Computed values

luzonite AlGa₃As₄ (#215), tin substituting for gallium, alloy with an ordered atomic arrangement by HSE06 + a hydrogenic model with r²SCAN's band mass (remark: this method missed its lab check) => donor level (+1/0) above E_v 1.67 eV, donor level (+1/0) below E_c 0.00 eV